Simulation summary

Compound, Symmetry, Functional, Calculated lowest direct band-gap energy E_dir [eV]
lutetium orthoniobate (LuNbO4), I41/amd, WC, 3.983